Computed values

monoclinic HfO2(-111) with hydroxyl coverages of 2.3 OH/nm² (terminal) and 2.3 OH/nm² (bridging), reaction O-H* + Hf(NEtMe)4 → O-Hf(NEtMe)3* + HNEtMe (first ligand exchange), cell cross-section 1.31 nm² parallel to the surface | r2SCAN+rVV10 | Bader charge of the reacting H atom at the transition state 0.58 e | Bader charge of the reacting Hf atom at the transition state 2.53 e | Bader charge of the reacting N atom at the transition state -1.23 e
model SiOCH: methylated a-SiO2, 2.8 Si-CH3 nm⁻², 1.4 OH nm⁻², reaction O-H* + Si(nPr)(OMe)3 → O-Si(nPr)(OMe)2* + MeOH (Si(nPr)(OMe)3 = trimethoxy(propyl)silane), cell footprint 1.45 nm² | r2SCAN+rVV10 (remark: one patch of a glass that a learned potential made; the saddle covers only part of the step; the slab may have a lower form) | Bader charge of the reacting H atom at the transition state 0.66 e | Bader charge of the reacting Si atom at the transition state 3.19 e